ilmenite-type ZnSnO3 (R-3) by DFT (PBEsol) → energy of formation -1.61 eV per atom
K2Pb2PSb (P3m1) by DFT (PBE) → energy of formation -0.28 eV per atom
ordered PbS0.6Se0.4 (R-3m) by DFT (PBEsol) → energy of formation -0.55 eV per atom
Hf2NbN3 (Immm) by PET-OMat-S (machine-learned potential) → energy of formation -1.56 eV per atom